DFT results

1. CsKO₂ (C2/c, No. 15), substitutional Ca on the K site (CaK), 1-in-8 replacement: DFT (PBEsol) substitution energy -0.55 eV